Calculated properties

[PET-OMat-S (machine-learned potential)] Mg2AgAlTe4 in I-42m, Ti_Al center, 1/5 substitution: energy of substitution = 0.41 eV
[SOGGA11] Ba4AuGa in P4/mmm, La_Ba center (next to 5 Ba and 4 Ga), 1/16 substitution (remark: doubtful: it includes the strain energy of another functional's geometry): energy of substitution = 0.04 eV
[OFR2] Ta4NbMo2 in Cmmm: N(E) within ~0.4 eV of EF = 0.897 states/eV per atom, enthalpy of mixing ΔH_mix from the P6/mmm end members Ta4Nb3 and Ta4Mo3 = -5.139 meV atom⁻¹
[PBEsol] SrZrTeO6 in P312, Li_i^× center, 27 atoms per supercell, pure elements as reference: defect formation energy = -1.53 eV
[HISS] Nb2GaC MAX phase in P63/mmc, Ge substituting for C, 1 in 8: N(E) within ~0.4 eV of EF = 0.347 states/eV per atom
[r2SCAN] CsNaPb2Br6 in R3, V_Pb^× center (site 2 of 2), 40 atoms per supercell (remark: doubtful: the result may have an error that comes from the set-up or the analysis): average outward relaxation of the first-neighbor shell around the defect = 0.028 Å
[PBEsol] Y4Se3O2 in C2/m, Te substituting for Se (6-fold site), 1 in 9: energy of substitution = 1.51 eV
[HSEsol] MgSnBi2 in I-42d, (110) surface, 7.1 Å film: E_vac − E_VBM = 4.76 eV
[PBEsol] IrO2 in P42/mnm, (100) surface, 4.5 Å film: N(E) within ~0.2 eV of EF = 0.914 states/eV per atom
[HSEsol] In8Te2Se3S3, N_Se center (site 3 of 3) in a sheet, 1/6 substitution (remark: doubtful): CBM depth below vacuum = 4.87 eV
[HSE06] Zr2Al3, (110) film, ~9 Å thick ({210} of the parent cubic lattice), outermost Al replaced by Sn: N(E) within ~0.2 eV of EF = 0.549 states/eV per atom
[HSE06] BaYIn2 in P4/mmm, Sr_Ba center, 1/8 substitution: N(E) within ~0.4 eV of EF = 0.530 states/eV per atom